First-principles data

compound  space group  case  method  remark  theoretical energy band gap [eV]
Co2Ni3Al3  P4/mmm  -  PBEsol  -  0.0
K2NaTa3O9  P-3m1  biaxial ε_∥ = -0.8%, (0001) plane  HSE06  -  3.6
Zr5SSe9  P3m1  under 4.5 GPa  r2SCAN+rVV10  doubtful: the gap is so narrow that the bands may be crossed or inverted  0.1
NbSn2S4Se2  P3m1  -  rev-vdW-DF2  -  0.0